Computed values

[HSE06 on r2SCAN geometries] a-In-Zn-O (cation ratio In:Zn = 5:1), In atom (bonded to 6 O at 2.17 to 2.33 Å), defect-free, quenched sample 6 (remark: such values missed their lab check, which had only other elements; a learned potential made the glass): quadrupole coupling C_Q of ¹¹⁵In = 192 MHz
[HSE06 on r2SCAN geometries] a-In-Zn-O (cation ratio In:Zn = 2:1), In atom (bonded to 6 O; 2.95 Å from the defect) at interstitial H (charge -1; as a hydroxyl; nearest metals In at 2.4 Å, In at 2.5 Å, In at 2.6 Å, Zn at 2.6 Å and In at 2.9 Å) (remark: such values missed their lab check, which had only other elements; a learned potential made the glass; the structure isn't a minimum in HSE06; it may ionize in a larger cell; metals trap two of the electrons, and in HSE06 such forms are almost never as stable as charge +1; includes a lasting rearrangement of the glass): quadrupole coupling C_Q of ¹¹⁵In = 168 MHz